First-principles data

* B₂NP (space group P-6m2): DFT (LDA) lowest ω_opt(Γ) (< 0 if imaginary) -299.5 cm^-1
* ordered In₀.₅Ga₀.₅S (space group P6₃mc): RPBE+D3 cell volume per atom 24.6 Å3/atom
* ordered CaZr₀.₅Ti₀.₅O₃ (space group Fm-3m): SCAN hole conductivity effective mass (directional harmonic mean) 1.268 mₑ
* TiOHCl (space group Pmm2), +0.8% biaxial strain in the (001) plane: DFT (LDA) (remark: doubtful) strain energy E_s 1.158 meV atom⁻¹, mean biaxial stress (tension positive) 2.005 GPa
* MnCl₂ (space group C2/m): rev-vdW-DF2 (remark: doubtful) electron effective mass m* 2.26 mₑ
* PtNi₃SnSi (space group P3m1): vdW-DF2 (remark: doubtful: it includes the strain energy of another functional's geometry) formation energy from the elements 0.04 eV atom⁻¹
* Au3In (space group Pmmn): PET-MAD-S 1.6 (machine-learned potential) formation energy from the elements -0.13 eV atom⁻¹
* TiNbGa₂ (space group Pmmm): DFT (LDA) lowest ω_opt(Γ) (< 0 if imaginary) 88.06 cm^-1
* InAs (space group P4/nmm): PBE+D3(BJ) mass density 6.723 g/cm³, mean NN distance 2.799 Å, unit-cell parameter a 4.600 Å, lattice constant c 4.430 Å, average distance from the As site to its 4 nearest neighbors 2.799 Å [measured: InAs (phase not stated): density 5.67 g/cm³ (single crystal, 4 K)]
* BaGeZr₂O₆ (space group Pmm2): DFT (PBEsol) (remark: doubtful: it includes the strain energy of another functional's geometry) formation energy from the elements -2.87 eV atom⁻¹
* PtAl₂ (space group I4/mmm): DFT (PBE) (remark: without LO-TO splitting) highest Γ-point phonon frequency 424 cm^-1
* InGa₅Sb₆ (space group Cm): PET-MAD-S 1.6 (machine-learned potential) (remark: without LO-TO splitting) highest Γ-point phonon frequency 217 cm^-1